non-crystalline SiO₂ with 4.1 surface OH groups per square nanometer, reaction [C2H3O2]* + HfCp2Cl2 → Cl* + [C2H3O2]Hf(C5H5)2Cl (HfCp2Cl2 = dichlorobis(cyclopentadienyl)hafnium) at a full inhibitor layer of acetic acid (bound by AcOH + OH* → C2H3O2* + H2O; 3.4 per nm²), less one molecule per cell,, 1.45 nm² supercell, gas pressure 10 Pa | transition-state theory on optB88-vdW//r2SCAN+rVV10 (remark: not checked against measurements; one patch of a glass that a learned potential made; the slab has a lower form; with estimated vibrations) | base-10 logarithm of the per-site net rate in s⁻¹ at 150 °C, assuming no competing reactions -16.5 | base-10 logarithm of the per-site net rate in s⁻¹ at 250 °C, assuming no competing reactions -13.8 | base-10 logarithm of the per-site net rate in s⁻¹ at 350 °C, assuming no competing reactions -11.9